Computed values

When cubic ZrN (zirconium(III) nitride) (space group No. 225) (on the lattice of TiN) is calculated with LDA+SOC, the density of states within about 0.2 eV of the Fermi energy is 0.256 states/eV per atom and the mean magnitude of the group velocity on the Fermi surface is 12.30 10⁵ m/s.
When orthorhombic TaWMoP3 (space group No. 38) is calculated with revTPSS, the density of states within about 0.2 eV of the Fermi energy is 0.432 states/eV per atom.
We ran GGA-PBEsol on rhombohedral Zr2MoNb2N5 (space group No. 160) (remark: doubtful) and found that its density of states within about 0.2 eV of the Fermi energy is 0.473 states/eV per atom.
We ran GGA-PBE on tetragonal NiGaZn2 (space group No. 123) and found that its density of states within about 0.2 eV of the Fermi energy is 0.389 states/eV per atom.
When trigonal ZrMoSe3Te (space group No. 156) (-2.4% biaxial strain in the (0001) plane) is calculated with r²SCAN, the density of states within about 0.2 eV of the Fermi energy is 0.440 states/eV per atom.
We ran GGA-PBE on PbSi4C4Sn (space group P3m1) (on the lattice of GeSi4C4Sn) and found that its density of states within about 0.2 eV of the Fermi energy is 0.238 states/eV per atom.
When B20 NiSi (space group P213) is calculated with r²SCAN, the density of states within about 0.2 eV of the Fermi energy is 0.323 states/eV per atom.
Experimentally, Pd (Fm-3m) has a shear modulus of 50 GPa (fcc, 293 K), a Young's modulus of 123 GPa (polycrystal, conventional grain size), a C11 of 234.1 GPa and a C12 of 171 GPa (fcc, single crystal). When fcc palladium is calculated with GGA-PBEsol, the density of states within about 0.2 eV of the Fermi energy is 2.249 states/eV per atom, the mean magnitude of the group velocity on the Fermi surface is 2.774 10⁵ m/s, the modulus of rigidity (Hill average) is 54.57 GPa, the polycrystalline Young's modulus (Hill) is 151.2 GPa, the elastic modulus C11 is 257.2 GPa and the elastic modulus C12 is 200.1 GPa.
When cubic Cu3HgC (space group No. 221) (+2.4% biaxial strain in the (001) plane, other dimensions held) is calculated with r²SCAN, the density of states within about 0.2 eV of the Fermi energy is 0.309 states/eV per atom.
When rhombohedral Co3NiAl4 (space group No. 146) (-0.5% uniaxial strain along [11-20]) is calculated with GGA-PBE, the density of states within about 0.2 eV of the Fermi energy is 0.764 states/eV per atom, the E_strain is 0.187 meV atom⁻¹ and the uniaxial tensile stress (negative in compression) is -0.855 GPa.
When tetragonal V2CN (space group No. 123) (-2.4% biaxial strain in the (110) plane, other dimensions held) is calculated with PBE+D2, the density of states within about 0.2 eV of the Fermi energy is 0.611 states/eV per atom, the mean magnitude of the group velocity on the Fermi surface is 4.828 10⁵ m/s, the E_strain is 26.77 meV atom⁻¹ and the mean biaxial stress (tension positive) is -21.74 GPa.
When monoclinic RuFe6 (space group No. 12) (+3% uniaxial strain along [010]) is calculated with GGA-PBE, the density of states within about 0.2 eV of the Fermi energy is 0.919 states/eV per atom, the spin polarisation in the vicinity of the Fermi level is 30.94 % and the maximum spin magnetic moment on a single atom is 2.438 μB.
When monoclinic LaVSe4 (space group No. 10) is calculated with PBE+D3(BJ), the density of states within about 0.2 eV of the Fermi energy is 0.642 states/eV per atom, the spin polarisation in the vicinity of the Fermi level is 61.06 % and the maximum spin magnetic moment on a single atom is 1.470 μB.
We ran GGA-PBE on cubic YTe (yttrium monotelluride) (space group No. 225) (on the lattice of LaTe) and found that its density of states within about 0.2 eV of the Fermi energy is 0.740 states/eV per atom.
When Si2Ni (space group Fm-3m) is calculated with r²SCAN, the density of states within about 0.2 eV of the Fermi energy is 0.273 states/eV per atom and the mean magnitude of the group velocity on the Fermi surface is 6.668 10⁵ m/s.
We ran PW91 on ScZrTaV (space group Pmm2) (+1.5% biaxial strain in the (001) plane) and found that its density of states within about 0.2 eV of the Fermi energy is 1.129 states/eV per atom and its mean magnitude of the group velocity on the Fermi surface is 3.064 10⁵ m/s.